r²SCAN run on Cd2GeSiAs4 in I-4, at 1.5 GPa finished: calculated lowest direct band-gap energy E_dir = 0.725 eV
r²SCAN run on MoVIr2 in P4/mmm, on the lattice of NbVIr2 finished: mean nearest-neighbour distance = 2.698 angstrom, average Mo-site bond length (12 nearest neighbors) = 2.785 angstrom